Calculated properties

ordered Ga0.8Al0.2P0.6As0.4 (R3m, #160), (11-20) slab, 3.9 Å thick / r2SCAN / surface energy σ 0.66 J/m²
SrReF6 (Fm-3m), (001) surface, 13.0 Å film / HSE06 / surface energy σ 0.29 J/m²
MgPd5Ag4 (P4/mmm, #123), (110) slab, 6.7 Å thick / PBEsol (remark: doubtful: the cells may differ in a second way, such as a distortion that only some of them made, so their differences needn't come from the stated change) / surface energy σ 1.37 J/m²
CoCu (R-3m, #166), (10-11) slab, 6.4 Å thick / HISS (remark: doubtful: it includes the strain energy of another functional's geometry) / surface energy σ 1.51 J/m²
Ni5In (Cmmm), (100) surface, 3.6 Å film / PBEsol / surface energy σ 2.02 J/m²
Nb2W4Mo3 (P-3m1, #164), (0001) slab, 8.2 Å thick / SG4 / surface energy σ 3.48 J/m²
Ba7GaBi2O2 (I4/mmm, #139), (100) slab, 7.9 Å thick / optPBE-vdW (remark: doubtful: it includes the strain energy of another functional's geometry) / surface energy σ 0.56 J/m²
SnZnGe2O6 (C2/c, #15), (010) slab, 10.2 Å thick / HISS (remark: doubtful: it includes the strain energy of another functional's geometry) / surface energy σ 0.82 J/m²
CsMo3Te3 (P6_3/m, #176), (10-10) slab, 8.7 Å thick / revTPSS (remark: doubtful: it includes the strain energy of another functional's geometry) / surface energy σ 0.12 J/m²
CsO3Cl (R3m, #160), (11-20) slab, 9.5 Å thick / AM05 / surface energy σ 0.14 J/m²
CoPt2Ni (R-3m, #166), (11-20) slab, 12.0 Å thick / EAM (force field) / surface energy σ 2.63 J/m²
SrAuAs (I4_1md, #109), (110) slab, 4.6 Å thick / r2SCAN / surface energy σ 0.67 J/m²
SrGa2Al (Pnma, #62), (001) slab, 11.4 Å thick / r2SCAN+D3(BJ) / surface energy σ 1.03 J/m²
In2GeTe (I-42d), (110) surface, 4.5 Å film / PET-OMat-S+D3(BJ) (machine-learned potential) / surface energy σ 0.45 J/m²
Sc5Bi (Cmmm, #65), (010) slab, 13.9 Å thick / WC (remark: doubtful: it includes the strain energy of another functional's geometry) / surface energy σ 1.64 J/m²
ordered Cd0.8Hg0.2S0.6Te0.4 (Cm, #8), (010) slab, 6.5 Å thick / r2SCAN+D4 / surface energy σ 0.42 J/m²